Compound  Case  Functional  Remark  Hole conductivity effective mass [mₑ]  ωp (unscreened) [eV]
2H-WSe2 (P63/mmc) with V on 3.12% of the W sites (5.0×10²⁰ cm⁻³)  bulk layered crystal, periodic array of neutral dopants, at the undoped r2SCAN+rVV10 lattice, no spin-orbit coupling  r2SCAN on r2SCAN+rVV10 geometries  the same calculation in HSE06 missed its lab check; the sampled k-points may miss some valleys  0.940  0.860
SiGe (F-43m) with B on 3.7% of the Si sites (8.7×10²⁰ cm⁻³)  ordered alloy, periodic array of neutral dopants, at the undoped r2SCAN lattice, no spin-orbit coupling  TASK on r2SCAN geometries  the same calculation in HSE06 missed its lab check  0.301  1.99
SiGe (space group F-43m) doped with 3.7×10²⁰ cm⁻³ Al occupying 1.56% of the Si sublattice  ordered alloy, periodic array of neutral dopants, at the undoped r2SCAN lattice, no spin-orbit coupling  r²SCAN  the same calculation in HSE06 missed its lab check  0.306  1.29
2H-MoSe2 (P63/mmc) with Nb on 4.17% of the Mo sites (6.7×10²⁰ cm⁻³)  bulk layered crystal, periodic array of neutral dopants, at the undoped r2SCAN+rVV10 lattice, no spin-orbit coupling  HSE06 on r2SCAN+rVV10 geometries  this method missed its lab check; the sampled k-points may miss some valleys  0.922  1.00
B-doped diamond (Fd-3m) with [B] = 2.8×10²¹ cm⁻³ (1.56 at.% on C sites)  periodic array of neutral dopants, at the undoped r2SCAN lattice, no spin-orbit coupling  r²SCAN  the same calculation in HSE06 missed its lab check  0.529  2.69
2H-MoSe2 (space group P63/mmc) with Ta replacing 2% of the Mo atoms (3.2×10²⁰ cm⁻³)  bulk layered crystal, periodic array of neutral dopants, at the undoped r2SCAN+rVV10 lattice, no spin-orbit coupling  TASK on r2SCAN+rVV10 geometries  the same calculation in HSE06 missed its lab check  0.947  0.686
Si (Fd-3m) with B on 1.85% of the Si sites (9.2×10²⁰ cm⁻³)  periodic array of neutral dopants, at the undoped r2SCAN lattice, no spin-orbit coupling  LAK on r2SCAN geometries  the same calculation in HSE06 missed its lab check  0.389  1.80
SiGe (space group F-43m) doped with 8.7×10²⁰ cm⁻³ B occupying 3.7% of the Ge sublattice  ordered alloy, periodic array of neutral dopants, at the undoped r2SCAN lattice, no spin-orbit coupling  LAK on r2SCAN geometries  the same calculation in HSE06 missed its lab check  0.346  1.86